Calculated properties

Compound; Space group; Theory; Result
Mn2AuBr8 (manganese gold bromide); No. 12; r²SCAN+U+rVV10; μ_Mn 4.27 μB
C18H28CoN6O12; P-1; r²SCAN+rVV10; μ_Co 2.59 μB
BaPtRuO6 (barium platinum ruthenium oxide); No. 149; r2SCAN; "μ_Pt -0.07 μB; μ_Ru 1.17 μB; μ_O 0.08 μB"
Ti2MnNiIr2Ga2; No. 115; r2SCAN; "μ_Ti -0.18 μB; μ_Mn 3.44 μB; μ_Ni -0.56 μB; μ_Ga -0.03 μB"
CsHgZnF6 (cesium mercury zinc fluoride); No. 74; r2SCAN; "μ_Hg 0.23 μB; μ_Zn 0.12 μB"
Rb4MnPu3S8 (rubidium manganese plutonium sulfide); No. 166; r²SCAN+rVV10; "μ_Mn -4.46 μB; μ_Pu 4.49 μB"
Y5Au2Te2 (yttrium gold telluride); No. 64; r²SCAN+rVV10; μ_Au 0.03 μB
intermetallic Fe15Ni; No. 221; r2SCAN; μ_Ni 1.04 μB
MgCoMn3O8 (magnesium cobalt manganese oxide); No. 166; r²SCAN+U; "μ_Co -2.63 μB; μ_Mn 2.69 μB"
Fe10GaB3 (iron gallium boride); No. 225; r2SCAN; "μ_Ga -0.08 μB; μ_B -0.22 μB"
Cr2PaTiO8; I-4m2; r²SCAN+U; "μ_Pa 0.05 μB; μ_Ti 0.14 μB"
intermetallic Ba6IrAg; No. 163; r2SCAN; μ_Ir 0.05 μB
Ba3LaIr2O9; C2/c; r2SCAN; μ_Ir 0.18 μB
RbHgPuS3 (rubidium mercury plutonium sulfide); No. 63; r²SCAN+rVV10; μ_Pu 4.77 μB
filled skutterudite EuRu4Sb12; -; r2SCAN; "μ_Eu 6.87 μB; μ_Ru -0.08 μB"
intermetallic MnNiAl2; No. 123; r2SCAN; "μ_Mn 3.00 μB; μ_Al -0.06 μB"